Simulation summary

Q: What does DFT-PBEsol give for MgBe3P2N6 [P1, No. 1]?
A: The bulk modulus is 205 GPa.